First-principles data

HISS run on bixbyite In2O3 (Ia-3), Cd on In's site, on the In site with 6 O neighbours at a mean 2.19 Å, net spin 1 μB at charge 0 and 0 μB at charge -1 (remark: such values missed their lab check) finished: photoluminescence linewidth at 0 K for recombination of a conduction-band electron with the defect in charge state 0 = 0.46 eV
DD-r2SCAN run on 4H-silicon carbide, (Hᵢ–Ge(Si)) defect complex, at the k site of Si, total magnetic moment 1 μ_B for q = 0 and 0 μ_B for q = -1 (remark: one charge is never the lowest (negative U); the pair isn't bound at some charges; such values missed their lab check) finished: photoluminescence linewidth at 0 K for recombination of a conduction-band electron with the defect in charge state 0 = 0.52 eV, 0 K emission peak width (FWHM) for capture of a VBM hole by the -1 charge state = 0.47 eV
DD-r2SCAN run on monoclinic zirconia (P2₁/c, No. 14), point defect Cᵢ, net spin moment: 0 μB for charge 0, 1 μB for charge -1, metastable defect configuration for charge 0 (remark: one charge is never the lowest (negative U); a lower electronic state was found; the host also self-traps holes; such values missed their lab check) finished: 0 K emission peak width (FWHM) for capture of a VBM hole by the -1 charge state = 0.62 eV
DD-r2SCAN run on zinc-blende SiGe, point defect Ir(Si), ordered-alloy cell, N↑ − N↓ equivalent to 1 μB with defect charge 0 and 0 μB with defect charge -1 (remark: the same atoms are lower as another defect; the spin is unsure; such values missed their lab check) finished: 0 K emission peak width (FWHM) for capture of a VBM hole by the -1 charge state = 0.11 eV
r2SCAN run on antiferrodistortive strontium titanate, point defect Hg(Ti), total spin moment of 1 μB in the -1 charge state and 0 μB in the -2 charge state (remark: one charge is never the lowest (negative U); depends on the cell's size; may include a distortion of the host itself; such values missed their lab check) finished: photoluminescence linewidth at 0 K for recombination of a conduction-band electron with the defect in charge state -1 = 0.42 eV
DD-r2SCAN run on carbon (C) (Fd3̄m, No. 227), point defect Nb(C), total spin moment of 0 μB in the +1 charge state and 1 μB in the 0 charge state (remark: such values missed their lab check) finished: photoluminescence linewidth at 0 K for recombination of a conduction-band electron with the defect in charge state +1 = 0.19 eV
HSE06 run on corundum (alumina), point defect Tc(Al), total spin moment of 2 μB in the +2 charge state and 3 μB in the +1 charge state (remark: such values missed their lab check) finished: photoluminescence linewidth at 0 K for recombination of a conduction-band electron with the defect in charge state +2 = 0.77 eV
HSE06 run on silicon-I, (Zn(Si)–Ga(Si)) defect complex, total spin moment of 1 μB in the 0 charge state and 0 μB in the -1 charge state (remark: such values missed their lab check) finished: photoluminescence linewidth at 0 K for recombination of a conduction-band electron with the defect in charge state 0 = 0.12 eV, 0 K emission peak width (FWHM) for capture of a VBM hole by the -1 charge state = 0.06 eV